Calculated properties

EAM (force field) gives intermetallic Fe2CoPd2Ni in P4mm (remark: without LO-TO splitting) a top zone-centre optical mode of 285 cm⁻¹.